DFT results

Task: estimate the PBEsol (partly with r2SCAN force constants) + T-matrix and Boltzmann transport result for the point defect $\mathrm{Ta_{In}}$ in indium gallium zinc oxide in No. 160 (ordered host, 1×10²⁰ defects per cm³ in charge state +2, excluding free-carrier scattering) (remark: the same calculation in r2SCAN missed its lab check on dopants that give free carriers; the defect's scattering is probably a little low; the real, disordered material conducts heat much less well).
Answer: κ$_{ph}$(300 K) along c 14.4 W m⁻¹ K⁻¹

Q: What does HSE06 on r2SCAN geometries give for an O atom (bonded to 3 Ga; 2.36 Å from the defect) at an O vacancy with two H 2.2 and 4.7 Å away (charge +2; as one H on metal and a hydroxyl; the missing O was bonded to 2 In, 1 Ga and 1 Zn; the metals nearest to the vacant site are Zn at 2.0 Å, Ga at 2.1 Å, In at 2.5 Å, In at 2.9 Å and Ga at 3.2 Å) in amorphous In-Ga-Zn oxide (In:Ga:Zn = 1:2:1) (remark: such values missed their lab check; a learned potential made the glass)?
A: The NQCC C_Q for ¹⁷O is 5.71 MHz.